Computed values

RPBE ΔSCF on r2SCAN+rVV10 geometries run on bare Co(0001), surface Co atom (bonded to 9 Co, and to Mo of the adsorbate; level with the adsorbate-free surface's top heavy atom) beside reacted Mo(CO)6 (split into C5MoO5 (on Co) and CO (on Co)), coverage 1.19 per nm² (remark: its lab check passed, but had no case like this; other products may be lower; about the mean of a spin-split line) finished: cobalt 2p3/2 core-electron binding energy shift (ΔCEBE) from the same level in the substrate = -0.10 eV